First-principles data

[DFT-r2SCAN] LaRh2Al9 in I41/amd (remark: metallic, and in good metals electrons carry most of the heat): ratio of bulk to shear moduli (K/G) = 2.03, longitudinal sound velocity vL = 6.22 km/s, transverse elastic wave velocity vt = 3.39 km/s, average elastic wave velocity vm = 3.78 km/s, Debye temperature (ΘD) = 440 K, glass limit of κ_lat = 1.1 W m⁻¹ K⁻¹